Calculated properties

PBEsol gives Au on Ga's site in wurtzite GaN [P63mc] (charge -2) (remark: from a small supercell, whose images affect the defect strongly) a distance from Au to N (the 2 nearest N) of 2.14 Å and a distance from Au to N (the 3rd to 4th nearest N) of 2.35 Å.